transition-state theory on r²SCAN+rVV10 predicts that tricarbonyl(cycloheptatriene)molybdenum adsorbed on a full inhibitor layer of (dimethylamino)trimethylsilane (bound by SiMe3(NMe2) + H* → SiC3H9* + C2H7N; 2.8 per nm²) on amorphous SiO<sub>2</sub> surface bearing 4.1 OH groups per nm² (at a gas pressure of 10 Pa, in a 1.45 nm² simulation cell) (remark: not checked against measurements; one patch of a glass that a learned potential made; the slab has a lower form; with estimated vibrations) has a log₁₀ of the equilibrium fractional surface coverage of the undissociated molecule at 250 °C, reactions excluded of -9.0.

transition-state theory on ωB97M-V//r²SCAN+rVV10 predicts that HfCl4 adsorbed on amorphous Si<sub>3</sub>N<sub>4</sub> with 4.3 × 10¹⁴ F/cm² and 4.3 × 10¹⁴ NH/cm² (at a gas pressure of 10 Pa, in a 1.16 nm² simulation cell) (remark: not checked against measurements; one patch of a glass that a learned potential made; the slab has a lower form) has a log₁₀ of the equilibrium fractional surface coverage of the undissociated molecule at 250 °C, reactions excluded of -3.4.